Simulation summary

Within PET-OMAD-S (machine-learned potential), In₂Ga₄SbP₅ in Cm is found to have a bulk modulus of 67 GPa. ScRhAu₂ in P4/mmm (-3% uniaxial strain along [110]) was studied in MS2, where its density of states within about 0.2 eV of the Fermi level equals 0.118 states/eV per atom and its uniaxial stress, positive in tension equals -7.286 GPa. Within PBEsol+DMFT, BaIrNiAg in R3m is found to have a computed band gap of 0.00 eV. Within HSE06, FeCu₄S₄ in I-42m (at 4.5 GPa) is found to have a volume of 16.3 Å³ per atom. Within SevenNet-l3i5 (machine-learned potential), Ru₂RhAl₃ in Cmmm is found to have a volume of 13.5 Å³ per atom. Ag2LiAsTe4 in I-4 was studied in HSE06, where its electron effective mass equals 0.31 electron masses. Within r2SCAN, BaSrF₂ in R-3m (+1.5% biaxial strain in the (0001) plane) (remark: without LO-TO splitting) is found to have a highest zone-center phonon of 282 cm⁻¹. Within r2SCAN, Sr₅CaMg₂Ag₄ in I4/mmm is found to have a formation energy of -0.16 eV per atom. Within PBEsol+DMFT, ZrNbMo in I4mm is found to have a largest lasting moment of a d shell in the paramagnet of 0.152 μB, a largest instantaneous moment of a d shell of 1.747 μB and a mass enhancement of the quasiparticles of 1.089. Hf₂TaNb₅S₁₂ in P1 was studied in PET-MAD-S 1.6 (machine-learned potential), where its formation energy equals -1.32 eV per atom. MgCd₅S₂Te₄ in P3m1 (at 3 GPa) was studied in HISS (remark: without LO-TO splitting), where its highest zone-center phonon equals 396 cm⁻¹. zinc blende InP in F-43m (+0.8% uniaxial strain along [110]) was studied in Vashishta (force field), where its energy relative to the unstrained cell equals 0.418 meV/atom and its uniaxial stress, positive in tension equals 0.660 GPa.